## gaseous OAc, name: the neutral radical of the acetato ligand
ωB97M-V//ωB97X-D3(BJ) results
O 2p share of the extra electron's orbital in the relaxed anion: 87 %
C 2p share of the extra electron's orbital in the relaxed anion: 8 %
root-mean-square radius of the extra electron's orbital in the relaxed anion: 1.3 Å

## gaseous SeO2Cl, name: chlorodioxoselenium
ωB97M-V//ωB97X-D3(BJ) results
O 2p share of the extra electron's orbital in the relaxed anion: 52 %
Cl 3p share of the extra electron's orbital in the relaxed anion: 26 %
Se 4p share of the extra electron's orbital in the relaxed anion: 9 %
Se 4s share of the extra electron's orbital in the relaxed anion: 9 %
root-mean-square radius of the extra electron's orbital in the relaxed anion: 1.9 Å

## gaseous PbOF, name: fluorooxolead
ωB97M-V//ωB97X-D3(BJ) results
O 2p share of the extra electron's orbital in the relaxed anion: 85 %
Pb 6p share of the extra electron's orbital in the relaxed anion: 6 %
root-mean-square radius of the extra electron's orbital in the relaxed anion: 1.4 Å

## gaseous BOCl2, name: dichlorooxoboron
ωB97M-V//ωB97X-D3(BJ) results
O 2p share of the extra electron's orbital in the relaxed anion: 73 %
Cl 3p share of the extra electron's orbital in the relaxed anion: 24 %
root-mean-square radius of the extra electron's orbital in the relaxed anion: 1.6 Å